Task: estimate the r²SCAN result for tetragonal HfZrCo4Si2 (P4/mmm, No. 123).
Answer: volume 13 Å³ per atom

Task: estimate the r2SCAN+U result for monoclinic Fe3Mo2F15 (C2/m, No. 12).
Answer: energy above competing phases 26 meV/atom